## RuGa2 (Fddd), (001) surface, 13.0 Å film
r2SCAN results
electron work function: 4.41 eV

## rhombohedral Pt4Ag (R-3m), neutral platinum vacancy defect (Vac(Pt)) (next to 12 Pt), cell size N_atoms = 35
vdW-DF2 results
electronic density of states near the Fermi level (within about 0.4 eV): 1.128 states/eV per atom

## hexagonal Hf6PtSe2(10-10) slab (P-62m), film thickness 12.8 Å
HSE06 results
electron work function: 3.84 eV

## tetragonal BaAuAl6 (P4/mmm), neutral aluminum self-interstitial (Al(i)), cell size N_atoms = 32
HSE06 results
electronic density of states near the Fermi level (within about 0.4 eV): 0.233 states/eV per atom

## trigonal V2Fe (P-3m1)
r²SCAN+rVV10 results
volume: 11.8 Å³ per atom

## Sb6TeSe3 (Pm)
PBEsol results
volume: 27.9 Å³ per atom

## Sr2GeNAs (P21/m)
PBEsol results
wavenumber of the lowest-lying optical phonon at the Brillouin zone centre (negative if imaginary): 67.85 cm^-1

## orthorhombic Sr3VN3 (Cmcm), neutral strontium vacancy defect (Va(Sr)) (site 1 of 2), cell size N_atoms = 28
r²SCAN+rVV10 results
total magnetic moment per cell: 2 Bohr magnetons
largest atomic spin magnetic moment: 0.466 Bohr magnetons

## trigonal SrIrCoO6 (P312)
SG4 results
wavenumber of the lowest-lying optical phonon at the Brillouin zone centre (negative if imaginary): 110.3 cm^-1

## Ti2PtAgAl2 (P-6m2), (11-20) surface, 4.4 Å film
MVS results
electron work function: 4.51 eV

## Ba4SiGe7 (R3)
PET-OMAD-S (machine-learned potential) results
formation energy: -0.52 eV per atom

## trigonal Zr5TiN6 (P-3m1), neutral nitrogen vacancy defect (Vac(N)) (site 1 of 3), cell size N_atoms = 36
r2SCAN results
mean outward relaxation of the nearest neighbours around the defect: 0.054 Å
maximum change in position of a host atom: 0.063 Å

## trigonal Y3NiAl3Ge2 (P31m), germanium-site silicon (Si(Ge)), 1/6 substitution
PET-OMat-S (machine-learned potential) results
energy of substitution: 0.14 eV

## Zr5Ru (C2/m), Hf substituting for Zr (13-fold site), 1 in 30
r²SCAN+SOC results
electronic density of states near the Fermi level (within about 0.4 eV): 1.082 states/eV per atom

## monoclinic Bi2Se3O10 (C2/c), selenium-site tellurium (Te(Se)) (4-fold site), 1/6 substitution
PBEsol results
computed largest energy gap near the Fermi level: 2.534 eV
computed ε(lowest unoccupied) − ε(highest occupied): 2.534 eV

## RuCo2Al, thin film exposing the (110) face, thickness ≈ 8 Å, Ga substituted for the outermost Al
PBEsol results
net spin moment: 0.95 μ_B/atom